When Al2GaP3 (space group I-4m2) (under biaxial strain of +2% in the (001) plane) is calculated with DFT-PBEsol, the energy relative to the unstrained cell is 6.251 meV/atom and the mean in-plane stress, positive in tension is 2.451 GPa.
When RbSiH2 (space group C2) (under biaxial strain of +2% in the (100) plane) is calculated with r2SCAN+D3(BJ)-ATM, the energy relative to the unstrained cell is 1.160 meV/atom and the mean in-plane stress, positive in tension is 0.388 GPa.
We ran BEEF-vdW on AuPt5 (space group P4/mmm) (under biaxial strain of +2.4% in the (001) plane) (remark: doubtful) and found that its energy relative to the unstrained cell is 6.504 meV/atom.
When Rb3TeF (space group Pm-3m) (under biaxial strain of +3% in the (001) plane) is calculated with DFT-r2SCAN, the energy relative to the unstrained cell is 8.051 meV/atom and the mean in-plane stress, positive in tension is 1.193 GPa.
When GaCdInF6 (space group P312) (under biaxial strain of +3.6% in the (0001) plane) is calculated with DFT-PBEsol, the energy relative to the unstrained cell is 12.16 meV/atom and the mean in-plane stress, positive in tension is 3.277 GPa.
When CdAg2GeSe3Te (space group Cm) (under biaxial strain of +1.6% in the (010) plane) is calculated with DFT (LDA), the energy relative to the unstrained cell is 3.363 meV/atom and the mean in-plane stress, positive in tension is 1.319 GPa.
We ran MACE-MPA-0 (machine-learned potential) on scheelite SrWO4 (space group I41/a) (+1.5% uniaxial strain along [110], other dimensions held) and found that its energy relative to the unstrained cell is 1.215 meV/atom and its uniaxial stress, positive in tension is 1.631 GPa.
We ran DFT (LDA) on Cs5F4Cl (space group C2/m) (sheared by +3.38% between the [100] and [010] axes) and found that its energy relative to the unstrained cell is 2.337 meV/atom and its shear stress is 0.847 GPa.
We ran DFT-r2SCAN on Ag3AsSe4 (space group P-43m) (under biaxial strain of -2.4% in the (111) plane, other dimensions fixed) and found that its energy relative to the unstrained cell is 11.12 meV/atom and its mean in-plane stress, positive in tension is -2.978 GPa.
We ran DFT-r2SCAN on Mg3RbKGeP4 (space group P2) (uniaxial strain ε = +2.4% along [001]) and found that its energy relative to the unstrained cell is 1.179 meV/atom and its uniaxial stress, positive in tension is 0.597 GPa.
When Cs3KAu2AsP (space group Pm) (-2% biaxial strain in the (001) plane) is calculated with DFT-r2SCAN, the energy relative to the unstrained cell is 1.638 meV/atom and the mean in-plane stress, positive in tension is -0.390 GPa.
When MoYO3 (space group Pnma) (uniaxial strain ε = +2.4% along [001]) is calculated with DFT-PBEsol (remark: not the ground state; doubtful), the energy relative to the unstrained cell is 3.696 meV/atom and the uniaxial stress, positive in tension is 4.313 GPa.
We ran DFT (LDA) on Ga2InP2Sb (space group Imm2) (-2.25% strain along the [010] axis, no transverse cell relaxation) and found that its energy relative to the unstrained cell is 5.257 meV/atom and its uniaxial stress, positive in tension is -3.103 GPa.
We ran rVV10 on InGa3P3As (space group R3m) (-1.5% biaxial strain in the (0001) plane) and found that its energy relative to the unstrained cell is 5.011 meV/atom and its mean in-plane stress, positive in tension is -2.299 GPa.
We ran DFT (LDA) on LaYTl2S4 (space group P2/m) (+0.8% biaxial strain in the (001) plane) and found that its energy relative to the unstrained cell is 0.914 meV/atom and its mean in-plane stress, positive in tension is 0.702 GPa.
When D022 Al3Ta (under biaxial strain of -1.5% in the (100) plane) is calculated with PET-OMat-S (machine-learned potential), the energy relative to the unstrained cell is 5.474 meV/atom and the mean in-plane stress, positive in tension is -3.840 GPa.
When Sr2HgO2Cl2 (space group C2/m) (+1% biaxial strain in the (001) plane) is calculated with DFT-PBEsol, the energy relative to the unstrained cell is 0.353 meV/atom and the mean in-plane stress, positive in tension is 0.252 GPa.
When ordered Sn0.25Si0.75 (space group Pmmn) (under biaxial strain of -1.5% in the (010) plane) is calculated with DFT-r2SCAN, the energy relative to the unstrained cell is 5.779 meV/atom and the mean in-plane stress, positive in tension is -2.671 GPa.
When LuLa3O6 (space group P3m1) (+3.6% strain along the [0001] axis, no transverse cell relaxation) is calculated with DFT-PBEsol, the energy relative to the unstrained cell is 8.486 meV/atom and the uniaxial stress, positive in tension is 4.886 GPa.
When GaInNAs (space group R3m) (under biaxial strain of -3% in the (0001) plane, other dimensions fixed) is calculated with DFT (LDA), the energy relative to the unstrained cell is 21.96 meV/atom and the mean in-plane stress, positive in tension is -6.666 GPa.
We ran rSCAN on Al4P3As (space group P-4m2) (+1% biaxial strain in the (001) plane) and found that its energy relative to the unstrained cell is 1.720 meV/atom and its mean in-plane stress, positive in tension is 1.311 GPa.
We ran DFT-r2SCAN on Ga3P2As (space group P3m1) (under biaxial strain of +3% in the (0001) plane, other dimensions fixed) and found that its energy relative to the unstrained cell is 22.44 meV/atom and its mean in-plane stress, positive in tension is 5.461 GPa.
We ran DFT-PBEsol on AlGa2BN4 (space group P-42m) (under biaxial strain of +1.5% in the (001) plane) and found that its energy relative to the unstrained cell is 4.416 meV/atom and its mean in-plane stress, positive in tension is 4.958 GPa.
We ran DFT (LDA) on ordered In0.5Ga0.5Sb (space group P-4m2) (sheared by +3.6% between the [110] and [001] axes) and found that its energy relative to the unstrained cell is 3.884 meV/atom and its shear stress is 1.148 GPa.
When NbRuCo2 (space group P4/mmm) (+3% shear strain between [001] and [110]) is calculated with PET-MAD-S 1.6 (machine-learned potential), the energy relative to the unstrained cell is 5.916 meV/atom and the shear stress is 4.985 GPa.
When ZnGaInO4 (space group R3m) (-4.5% strain along the [11-20] axis, no transverse cell relaxation) is calculated with optPBE-vdW, the energy relative to the unstrained cell is 19.71 meV/atom and the uniaxial stress, positive in tension is -11.55 GPa.
When ZrTl2Cl4IBr (space group Cm) (under biaxial strain of +4.5% in the (001) plane) is calculated with PET-OMat-S (machine-learned potential), the energy relative to the unstrained cell is 4.135 meV/atom and the mean in-plane stress, positive in tension is 0.415 GPa.
We ran DFT-r2SCAN on InAuTi (space group F-43m) (under biaxial strain of +1% in the (001) plane) and found that its energy relative to the unstrained cell is 1.779 meV/atom and its mean in-plane stress, positive in tension is 1.463 GPa.
We ran DFT-r2SCAN on Ga2InScN4 (space group R-3m) (under biaxial strain of -2.4% in the (0001) plane) and found that its energy relative to the unstrained cell is 21.04 meV/atom and its mean in-plane stress, positive in tension is -13.40 GPa.
We ran PET-MAD-S 1.6 (machine-learned potential) on CdBeSeTe (space group Pmm2) (under biaxial strain of +0.5% in the (100) plane) and found that its energy relative to the unstrained cell is 0.412 meV/atom and its mean in-plane stress, positive in tension is 0.534 GPa.
When RhZrSb (space group F-43m) (under biaxial strain of +0.5% in the (110) plane) is calculated with PET-MAD-S 1.6 (machine-learned potential), the energy relative to the unstrained cell is 0.758 meV/atom and the mean in-plane stress, positive in tension is 1.153 GPa.
We ran DFT-r2SCAN on Sc2CS (space group R3m) (under biaxial strain of +2% in the (0001) plane) and found that its energy relative to the unstrained cell is 11.31 meV/atom and its mean in-plane stress, positive in tension is 5.816 GPa.